Computed values

| crystal | symmetry | case | theory | result |
|---|---|---|---|---|
| Al2SiTe | I-42d | Mn on Al's site | r2SCAN, against HSE06's band edges | acceptor ionization energy 0.51 eV; ionisation energy of the defect's deepest level with respect to the closer band edge 0.51 eV |
| V6Si5(110) surface | Ibam, No. 72 | - | PBEsol | surface energy σ 2.5 J/m² |